{"compound": "HfNbC2", "space_group": "P4/mmm", "system": "on the lattice of TaNbC2", "method": "DFT-PBEsol", "N(E) within ~0.2 eV of E_F [states/eV per atom]": 0.284, "Fermi velocity averaged over the Fermi surface [10⁵ m/s]": 7.282}